Calculated properties

compound & space group & functional & total magnetic moment per atom [μ_B/atom] \\
\hline
ScLuSi2O7 & C2, no. 5 & r²SCAN & 0.00 \\
Zn2Rh4CsAs2 & P4/mmm, no. 123 & r²SCAN & 0.00 \\